Simulation summary

[DFT (PBEsol)] (101) tetragonal Y5Au4Al surface [P4/mmm], 13.9 Å thick: density of states within about 0.2 eV of the Fermi level = 0.766 states/eV per atom